r²SCAN+rVV10 run on amorphous SiO2 of ordinary density, built by bond switching, one Ne atom, at one cell's bottleneck, in a ring of 7 Si and 7 O atoms, centred 2.39 Å from the nearest atom of the undisturbed glass, closest contact Ne to O 2.49 Å, at the transition state (remark: the glass is a bond-switching model; the top is approximate, as no saddle converged) finished: harmonic wavenumber of the guest with the glass held still (highest mode) = 220 cm-1, harmonic wavenumber of the guest with the glass held still (2nd highest mode) = 170 cm-1